Calculations on the Ta-terminated (111) interface of NaCl-structure TaN with (111)-oriented FCC Rh (bottom-to-top order, 3:4 surface-cell match, maximum strain 0.1%, 30° twist between close-packed rows of successive crystals) with r²SCAN + Landauer transport (remark: this method missed its lab check on sharp joins of pure metals; an idealized interface; it has moments that may be an artifact) yield a specific resistance of 1.00 fΩ m², a mean electron reflection probability (incident from the lower TaN) of 61.2 %, a mean electron reflection probability (incident from the upper Rh) of 70.3 % and a Landauer conductance per area of 0.6540 ×10¹⁵ S/m².
Calculations on a contact between Al-terminated and Al2-terminated (110) faces of theta-phase CuAl2 with 8.2 chlorine atoms per square nanometer in between (lower layer first, close-packed rows parallel) with PBEsol + Landauer transport (remark: the same calculation in r2SCAN missed its lab check on sharp joins of pure metals; an idealized interface; tunneling, so only an order of magnitude) yield a specific resistance of 205 fΩ m², a mean electron reflection probability of 99.5 % and a Landauer conductance per area of 0.004858 ×10¹⁵ S/m².
With LAK + Landauer transport, we obtain for the Σ33 (118)[1-10] symmetric tilt grain boundary in fcc Al (remark: the same calculation in r2SCAN missed its lab check) a specific resistance of 0.340 fΩ m², a mean electron reflection probability of 32.7 % and a Landauer conductance per area of 0.9634 ×10¹⁵ S/m².
Calculations on the interface between hcp Ti(0001) and bcc W(110) (layers bottom-up, 14:15 surface cells, max. strain 1%, close-packed directions parallel) with LDA + Landauer transport (remark: the same calculation in r2SCAN missed its lab check; an idealized interface; may not be converged; its magnetic state is unsure) yield a specific resistance of 2.68 fΩ m², a mean electron reflection probability (incident from the lower Ti) of 64.4 %, a mean electron reflection probability (incident from the upper W) of 72.5 % and a Landauer conductance per area of 0.2556 ×10¹⁵ S/m².
With r²SCAN + Landauer transport, we obtain for the Σ5 (430)/(100)[001] asymmetric tilt grain boundary in bcc W (remark: this method missed its lab check; may not be converged) a specific resistance of 1.43 fΩ m², a mean electron reflection probability (incident from the (430) grain) of 53.2 %, a mean electron reflection probability (incident from the (100) grain) of 56.7 % and a Landauer conductance per area of 0.3835 ×10¹⁵ S/m².
With LAK + Landauer transport, we obtain for the Σ35 (513)[11-2] symmetric tilt grain boundary in bcc Ta (remark: the same calculation in r2SCAN missed its lab check; may depend on the cell's size) a specific resistance of 1.09 fΩ m², a mean electron reflection probability of 64.1 % and a Landauer conductance per area of 0.5906 ×10¹⁵ S/m².
With LAK + Landauer transport, we obtain for the asymmetric 43.1° grain boundary (3 -15 5)/(13 -9 3) (Σ37) in fluorite NiSi2 (remark: the same calculation in r2SCAN missed its lab check on pure metals' clean boundaries; a form of nearly equal energy has another resistance) a specific resistance of 4.18 fΩ m², a mean electron reflection probability (incident from the (3 -15 5) grain) of 68.2 %, a mean electron reflection probability (incident from the (13 -9 3) grain) of 69.0 % and a Landauer conductance per area of 0.1640 ×10¹⁵ S/m².
With LAK + Landauer transport, we obtain for the Σ49 (853)[-111] symmetric tilt grain boundary in fcc Rh (remark: the same calculation in r2SCAN missed its lab check) a specific resistance of 0.457 fΩ m², a mean electron reflection probability of 51.6 % and a Landauer conductance per area of 1.128 ×10¹⁵ S/m².